Calculated properties

crystal	symmetry	theory	energetic preference for ferromagnetism over the lowest-lying alternative ordering [meV per magnetic atom]
Ba5IrO8	P-1	r²SCAN	-12